Computed values

[GGA-PBEsol] Ruddlesden–Popper (RP) compound Ba3Ti2O7, epitaxial (001) film at -2% misfit strain, I4/mmm symmetry, axes referred to the undistorted Ruddlesden-Popper cell, a ≤ b (remark: the same calculation in r2SCAN+rVV10 missed its lab check; r2SCAN+rVV10 missed a lab check of how strain shifts anatase's soft mode): frequency of the soft mode polarized along a = 98 cm^-1, wavenumber of the soft transverse optical phonon polarised along b = 98 cm^-1, soft-mode frequency along the c axis = 136 cm^-1, Δε_soft/ε_ion along a = 0.17, Δε_soft/ε_ion along b = 0.17, soft-mode fraction of the ionic dielectric tensor component ε_ion,cc = 0.21
[PBEsol + Landauer transport] a fault with a vector of about [0.32 -0.5 0.18], which began as the Al-rich antiphase boundary on (1 0 1) with displacement vector 1/2[1 -1 0] in L12 Al3Sc (remark: the same calculation in r2SCAN missed its lab check on pure metals' clean boundaries; it slid to another displacement vector as it relaxed): specific resistance = 0.753 fΩ m², mean electron reflection probability = 30.2 %, areal Landauer conductance = 0.4012 ×10¹⁵ S/m²
[r²SCAN+rVV10] single In atom on S-deficient freestanding monolayer 1T-TiS2, one S atom removed from the top surface, where the adatom comes to rest after approaching the upper face (remark: this method missed its lab check): height above the mid-plane of the sheet = 2.89 Å
[HSE] interstitial O in loosely packed, low-density amorphous InGaZnO4 (5.53 g/cm³), at a site where it rests at charge 0 as a peroxide ion, with O bonded to Zn at 2.05 Å, Zn at 2.05 Å, Zn at 2.35 Å, and O bonded to Zn at 2.14 Å, In at 2.20 Å, In at 2.26 Å (remark: a learned potential made the glass; not checked against measurements, and a related check on crystals missed; a single hole may be bound too weakly; one site in one model): trap depth E_c − E_t (1-/0) = 0.79 eV, trap depth E_c − E_t (2-/1-) = 1.20 eV, acceptor ionization energy (1-/0) = 1.77 eV, trap level E_t − E_v (2-/1-) = 1.36 eV